Calculated properties

formula  case  theory  remark  segregation energy of Be from the film's middle, negative if favorable [eV per Be]
free-standing (100) slab of polar orthorhombic (Pca21) ZrO2 with 6 cation layers  polar c direction, nothing adsorbed, each 51 Å² 1×2 cell with 1 O vacancy and 1 Be in place of Zr, Be in the second cation plane from the top  r2SCAN+rVV10  this method missed its lab check; the doped film is only metastable with the dopants in the middle; includes a rearrangement of a face with the dopants in the middle  -0.722